An isolated sheet of Ni₂Ga₂S₄BrCl₃ was studied in DFT-r2SCAN, where its average nearest-neighbor distance ⟨dNN⟩ equals 2.319 Å, its vertical distance between the top and bottom atoms equals 5.240 Å, its cell parameter a equals 6.731 Å, its unit cell dimension b equals 9.844 Å, its average bond length from Br to its 2 closest atoms equals 2.407 Å and its average bond length from Cl to its 2 closest atoms equals 2.358 Å.